First-principles data

## ordered AlP0.75As0.25 (R3m), (0001)-plane biaxial strain: -1.5%
RS-DDH results
calculated direct band gap: 3.004 eV

## MoPt2Al (P4/mmm)
HSE results
remark: without LO-TO splitting
maximum zone-center phonon frequency (no LO-TO splitting): 338 cm^-1

## LiCo2GaS4 (I-42m)
HSE results
D_calc: 3.413 g/cm^3
mean distance to the closest neighbouring atom: 2.312 Å
a-axis length: 5.449 Å
cell length c: 10.58 Å
average distance from the S site to its 4 nearest neighbors: 2.337 Å

## CsInBr2 (C2/c)
GGA-PBEsol results
remark: without LO-TO splitting
maximum zone-center phonon frequency (no LO-TO splitting): 103 cm^-1

## delafossite LaCuO2 (R-3m), +1% uniaxial strain along [11-20]
mBJ results
calculated bandgap energy: 2.76 eV

## HfW2C3 (P-3m1)
BEEF-vdW results
enthalpy of formation: -0.22 eV/atom

## TaB2 (I41/amd)
GGA-PBEsol results
elastic constant C33: 653.8 GPa
elastic constant C44: 223.9 GPa
free-carrier plasma energy averaged over all directions: 8.795 eV
intraband plasma energy for polarisation parallel to the basal plane: 8.967 eV
c-axis unscreened plasma energy: 8.441 eV
mean ρ0 × λ over crystal directions: 6.068 10⁻¹⁶ Ω m²

## LaPtGe3 (I4mm), +3% uniaxial strain along [001]
HSE12s results
volume: 20.4 A^3/atom

## Ti3InO (Cmmm)
r²SCAN results
enthalpy of formation: -1.23 eV/atom

## Mg4Ga2AsPN8 (Pm)
GGA-PBEsol results
Hill-averaged shear modulus GH: 78.91 GPa
modulus of elasticity (Hill average): 202.6 GPa
frequency of the highest optical mode at Γ in the computed cell: 893.1 cm^-1
ΔE_mix vs. Pmn21 Mg2GaPN4 and Pmn21 Mg2GaAsN4: 4.368 meV atom⁻¹
Hill-averaged Poisson ratio: 0.284
longitudinal sound speed in the polycrystalline material: 7.948 km/s

## Sc2Te2S (C2/c)
PET-OMAD-S (machine-learned potential) results
Hill-averaged shear modulus GH: 33.54 GPa
modulus of elasticity (Hill average): 81.39 GPa
frequency of the highest optical mode at Γ in the computed cell: 289.3 cm^-1
ΔE_mix vs. C2/c Sc2S3 and C2/c Sc2Te3: 41.3 meV atom⁻¹
Hill-averaged Poisson ratio: 0.213
longitudinal sound speed in the polycrystalline material: 4.294 km/s

## Fe2Pt (Cmmm)
HSE results
net spin moment: 2.26 Bohr magnetons per atom